Computed values

HSE06 gives TaAu2Cu intermetallic (P4/mmm) a DOS within ~0.4 eV of EF of 0.447 states/eV per atom.
r2SCAN predicts that the (001) face of Nb2VAu2 intermetallic (I4/mmm) (7.6 Å film) has a work function of 4.77 eV.
HSE06 predicts that AgCuSb (silver copper antimonide) (P4/nmm) (remark: doubtful: it includes the strain energy of another functional's geometry) has a ΔEf of 0.00 eV atom⁻¹.
N12 gives a neutral Sn vacancy (11-fold site) in Ca2Au3Sn2 (C2/m) (42-atom cell) a DOS within ~0.4 eV of EF of 0.371 states/eV per atom.
LDA predicts that Sn2Si5C4Ge3 (P1) has a DOS within ~0.4 eV of EF of 0.126 states/eV per atom.
PBEsol gives a neutral zirconium-site vacancy (V_Zr) in LiZrNiIn intermetallic (F-43m) (32-atom cell) a theoretical largest energy gap near the Fermi level of 0.302 eV and a theoretical gap between the highest occupied and lowest unoccupied levels of 0.000 eV.
HISS+SOC gives the (11-20) face of AuCuGa2O4 (gold copper gallium oxide) (P-6m2) (4.5 Å film) a CBM depth below vacuum of 3.42 eV.
LDA gives a neutral carbon interstitial (C_i) in ordered ScTe0.5Se0.5 (P-6m2) (48-atom cell, from the pure elements) (remark: doubtful: it includes the strain energy of another functional's geometry) a ΔEf of 1.98 eV.
LDA predicts that the (101) face of AgAl8 intermetallic (I4/mmm) (10.9 Å film) has a work function of 4.37 eV.
rev-vdW-DF2 gives HfZrTiSe6 (hafnium zirconium titanium selenide) (P312) a volume per atom of 23.8 A^3/atom.
HISS predicts that Mg3LuSc2N3O3 (C2/m) has a volume per atom of 10.9 A^3/atom.
r²SCAN+D4 predicts that a (0001)-oriented hexagonal LaBr3 surface (P6_3/m) (6.7 Å film) has a surface energy of 0.43 J/m2.
r²SCAN+SOC predicts that the (010) face of SrLaGa2 intermetallic (P2_1/m) (8.7 Å film) has a theoretical band gap of 0.00 eV.
HSE06 predicts that the (110) face of Fe3Co2Ni intermetallic (P4mm) (6.9 Å film) has a theoretical band gap of 0.00 eV.
r2SCAN predicts that the (10-10) surface of ScGaN2 (R-3m) (3.6 Å film) has a surface energy of 1.87 J/m2.
HISS predicts that a (100)-oriented ordered Ga0.8Al0.2Sb surface (I-4) (9.7 Å film) has a theoretical band gap of 1.11 eV. In experiments on Ga0.8Al0.2Sb (alloy, F-43m), the band gap is 0.94 eV (300 K, cast ingot, p-type 8.6e17 to 2.8e18 cm-3, optical).
PBEsol gives a neutral aluminum-on-gallium antisite defect (Al_Ga) (site 2 of 4) in ordered Ga0.5Al0.5P0.875As0.125 (P1) (32-atom cell, from the pure elements) a ΔEf of -0.36 eV.
r2SCAN predicts that a neutral sulfur-site vacancy (V_S) (site 2 of 3) in ordered W0.25Mo0.75S1.5Se0.5 (Imm2) (24-atom cell) has a theoretical largest energy gap near the Fermi level of 0.462 eV and a theoretical gap between the highest occupied and lowest unoccupied levels of 0.462 eV.
MACE-MPA-0 (machine-learned potential) predicts that PtPdNi2Si4 (platinum palladium nickel silicide) (Pm) has a ΔEf of -0.56 eV atom⁻¹.
HSE06 gives the (10-10) face of NiAuSn6 intermetallic (R-3) (3.7 Å film) a work function of 4.41 eV.
LDA gives MoCrC (molybdenum chromium carbide) (P3m1) a theoretical band gap of 0.00 eV.
WC predicts that a substitutional chromium atom (Cr_Nb) in bcc Nb (1 in 32) has a DOS within ~0.4 eV of EF of 1.411 states/eV per atom.
PBEsol+SOC gives Co substituting for Zn in spinel ZnGa2O4 (Fd-3m) (1 in 4) a net spin magnetic moment per cell of 2.998 Bohr magnetons, a largest atomic spin magnetic moment of 2.523 Bohr magnetons and a magnitude of the largest atomic orbital magnetic moment of 0.176 Bohr magnetons.
LDA gives As4 Bi3 Pt4 Sb1 (R3) a volume per atom of 20.6 A^3/atom.
HSE06 gives Sb1 Sc5 Se5 (C2/m) a theoretical band gap of 0.00 eV.
BEEF-vdW gives palladium-site zinc (Zn_Pd) in Pd4NiAlP (palladium nickel aluminum phosphide) (P4/mmm) (1 in 16) (remark: doubtful: it includes the strain energy of another functional's geometry) an energy of substitution of 0.86 eV.
HSE06 gives the (110) face of MgInSnBi intermetallic (P4mm) (14.6 Å film) (remark: doubtful: it includes the strain energy of another functional's geometry) a surface energy of 0.36 J/m2.
r2SCAN gives phosphorus-site germanium (Ge_P) (site 2 of 2) in Ba1 H2 O14 P4 Si1 (P-1) (1 in 8) a net spin magnetic moment per cell of 1 Bohr magnetons and a largest atomic spin magnetic moment of 0.497 Bohr magnetons.
vdW-DF2 gives a neutral barium self-interstitial (Ba_i) in Ba2Au intermetallic (I4/mmm) (27-atom cell, Ba-rich) (remark: doubtful: it includes the strain energy of another functional's geometry) a ΔEf of 2.95 eV.
r2SCAN predicts that Cd2SeTe (Pmn21) has a lattice constant a of 4.497 Å, a b of 8.994 Å and a unit-cell edge length c of 6.316 Å.
r2SCAN predicts that the (001) face of Ca3InN3 (calcium indium nitride) (Cmcm) (7.5 Å film) has a CBM depth below vacuum of 3.01 eV.
PBEsol predicts that Sc3Ru3BP2 (P-62m) has a volume per atom of 13.8 A^3/atom.